Computed values

Compound & Symmetry & Theory & K_0 [GPa] \\
\hline
Y2Pd2Ge & Immm & MACE-MPA-0 (machine-learned potential) & 90 \\
ordered Zn0.5Hg0.5Se & P3m1 & SOGGA11 & 39 \\
CsZnP & P63/mmc & PET-OMat-S+D3(BJ) (machine-learned potential) & 37 \\
AuCuLa2Sn2Zn4 & Amm2 & DFT-PBEsol & 82 \\